Calculated properties

PtSbSe [Pmn21] was studied in SCAN+rVV10, where its calculated band gap equals 0.00 eV.
The (101) facet of tetragonal LaRhSb2 [P4/nmm] (12.0 Å film) was studied in HSEsol, where its calculated band gap equals 0.00 eV.
monoclinic MgBeHg8S4Se6 [C2] was studied in hybrid DFT (HSE06), where its calculated band gap equals 0.60 eV.
Within hybrid DFT (HSE06), triclinic InAlGaAs2Sb [P1] is found to have a calculated band gap of 1.11 eV.